DFT results

Formula & Space group & System & Method & Remark & Density of states within about 0.4 eV of the Fermi level [states/eV per atom] \\
\hline
La$_5$Ge$_2$Te & Fmmm, no. 69 & Bi$_{\mathrm{Ge}}$ center (site 2 of 2), substituted fraction x = 1/8 & r2SCAN+D3(BJ)-ATM & - & 1.084 \\
AuAg$_8$In$_3$ & P3m1, no. 156 & Cd$_{\mathrm{Ag}}$ center (site 7 of 8), substituted fraction x = 1/32 & HSE & doubtful & 0.202 \\